Computed values

PBEsol gives TaP [P-6m2] (under 2.5 GPa) a mean atomic volume of 15.3 A^3/atom.

PBEsol gives ordered W0.5Mo0.5N [P-3m1] (+1% strain along [0001], no Poisson relaxation) a ⟨d_NN⟩ of 2.176 Å, a minimum first-shell distance around W of 2.173 Å and a longest W bond length in the first coordination shell of 2.173 Å.

LDA predicts that a 2D sheet of ReMoS4 (under an in-plane biaxial strain of +2%) has a lowest zone-center optical phonon frequency (negative if imaginary) of 111.0 cm⁻¹.

PBE gives NiIrGe2 [Pmn21] (+1% (001) biaxial strain) an energy difference ΔE with respect to the unstrained lattice of 2.210 meV atom⁻¹ and a mean biaxial stress (tension positive) of 2.277 GPa.

PBEsol gives Ta2SrPbO6 [P4/mmm] (remark: without LO-TO splitting) a highest optical phonon frequency at Γ of 672 cm⁻¹.

MACE-MPA-0 (machine-learned potential) predicts that InCuPI [I212121] has a mean atomic volume of 27.9 A^3/atom.

PBE gives InPd2Sb [Pmn21] an electronic density of states near the Fermi level (within about 0.2 eV) of 0.285 states/eV per atom.

r2SCAN+D3(BJ) gives ZnSe [P4/nmm] (+3% biaxial strain in the (001) plane, other dimensions held) a lowest zone-center optical phonon frequency (negative if imaginary) of 81.89 cm⁻¹.

r2SCAN gives WZr4Si5 [R-3m] (under 2 GPa) a volumetric change of -1.491 %.

PBEsol gives Pt8Ga2Te [P4/mmm] a ΔE_f of -0.34 eV/atom.

MACE-MPA-0 (machine-learned potential) predicts that Al3NPAs [P3m1] has a mean atomic volume of 17.7 A^3/atom.

SevenNet-0 (machine-learned potential) predicts that InBN2 [P-62m] (remark: doubtful: it includes the strain energy of another functional's geometry) has a ΔE_f of -0.10 eV/atom.

SevenNet-l3i5 (machine-learned potential) predicts that SnTiPbBaO6 [Aem2] has a shear modulus (VRH average) of 31.82 GPa, a VRH Young's modulus of 77.80 GPa, a highest Γ-point phonon frequency of the simulation cell of 771.2 cm⁻¹, an energy relative to the Imm2 ordering of 3.036 meV atom⁻¹, a polycrystalline Poisson's ratio ν (Hill average) of 0.223 and a longitudinal sound speed in the polycrystalline material of 3.701 km/s.

LDA (VWN) predicts that Ba2TiRuO6 [Fm-3m] has an electronic density of states near the Fermi level (within about 0.2 eV) of 0.454 states/eV per atom, a spin polarisation of the electronic states near the Fermi level of -13.96 % and a largest atomic spin magnetic moment of 0.854 Bohr magnetons.

LDA predicts that ZrMoSe4 [P-6m2] has a mean atomic volume of 21.2 A^3/atom.

PBEsol predicts that Cs3BrI2 [I4/mmm] has an incompressibility of 11 GPa.